First-principles data

formula, symmetry, case, method, result
SnGeSe4, -, "sheet, +2.4% biaxial strain in its plane", DFT-PBE, lowest ω_opt(Γ) (< 0 if imaginary) 64.57 cm⁻¹
MgCd, Fd-3m, -, DFT-r2SCAN, lowest ω_opt(Γ) (< 0 if imaginary) 94.46 cm⁻¹
SnSi2Ge3, "Imm2, orthorhombic", -, MACE-MPA-0 (machine-learned potential), lowest ω_opt(Γ) (< 0 if imaginary) 75.78 cm⁻¹
BaSrTi2O6 (BST50), "Amm2, orthorhombic", -, SevenNet-l3i5+D3(BJ) (machine-learned potential), lowest ω_opt(Γ) (< 0 if imaginary) -46.94 cm⁻¹
CaNb2O6 (calcium metaniobate), "R3, rhombohedral", -, MACE-MPA-0 (machine-learned potential), lowest ω_opt(Γ) (< 0 if imaginary) -76.72 cm⁻¹
ordered Hg0.5Zn0.5Te, "P-4m2, tetragonal", -1.5% biaxial strain in the (110) plane, Stillinger-Weber (force field), lowest ω_opt(Γ) (< 0 if imaginary) 63.82 cm⁻¹
WTa2CN2, "Amm2, orthorhombic", -, PET-MAD-S 1.6 (machine-learned potential), lowest ω_opt(Γ) (< 0 if imaginary) 142.3 cm⁻¹
GaAgCs2Cl6, "P-3m1, trigonal", +1.6% uniaxial strain along [0001], DFT-PBE, lowest ω_opt(Γ) (< 0 if imaginary) 31.51 cm⁻¹
GeSi4C5, I-4, -, DFT-PBEsol, lowest ω_opt(Γ) (< 0 if imaginary) 276.4 cm⁻¹; ε∞ (isotropic average) 7.290; direction-averaged n(0) 2.700
AuZr2, I4/mmm, -, DFT-PBE, lowest ω_opt(Γ) (< 0 if imaginary) 93.83 cm⁻¹
ZrVN, Pmn21, -, MACE-MPA-0 (machine-learned potential), lowest ω_opt(Γ) (< 0 if imaginary) 51.17 cm⁻¹
GaSbP2, "P-4m2, tetragonal", -, MACE-MPA-0 (machine-learned potential), lowest ω_opt(Γ) (< 0 if imaginary) 49.73 cm⁻¹